{"compound": "two-atom system of uncharged Sc and Cr in free space", "system": "lowest state found, E(AB) − E(A) − E(B)", "method": "scalar-relativistic ωB97M-V", "remark": "not checked against measurements", "interaction energy (0.5 Å apart) [eV]": 968.0, "interaction energy (0.6 Å apart) [eV]": 533.1, "interaction energy (0.7 Å apart) [eV]": 287.7, "interaction energy (0.8 Å apart) [eV]": 165.5, "interaction energy (0.9 Å apart) [eV]": 101.1, "interaction energy (1 Å apart) [eV]": 61.53}
{"compound": "La/W co-substituted rutile TiO2 (2 La and 1 W per 8 f.u., each replacing one Ti)", "system": "most stable ordering identified (P1), optimized at zero stress, undistorted rutile axes labeled so that a ≤ b", "method": "r2SCAN+rVV10", "remark": "not checked against measurements; the rutile cell is partly reconstructed", "lattice constant a [Å]": 4.973, "lattice constant b [Å]": 5.022, "lattice constant c [Å]": 3.272, "volume per formula unit [Å³]": 39.50, "largest deviation of a cell angle from 90° [degrees]": 10.7}